1. Zn2SSe (P63mc), +3% equibiaxial strain in (0001), other strain components zero: PET-OMat-S (machine-learned potential) lowest zone-center optical phonon frequency (negative if imaginary) 46.96 cm⁻¹
2. BaCaFeNbO6 (F-43m): MACE-MPA-0 (machine-learned potential) lowest zone-center optical phonon frequency (negative if imaginary) -172.5 cm⁻¹
3. InAlPAs (P3m1): MACE-MPA-0 (machine-learned potential) lowest zone-center optical phonon frequency (negative if imaginary) 80.94 cm⁻¹
4. A15 Nb3Sb, -3.6% equibiaxial strain in (001), other strain components zero: LDA lowest zone-center optical phonon frequency (negative if imaginary) 124.6 cm⁻¹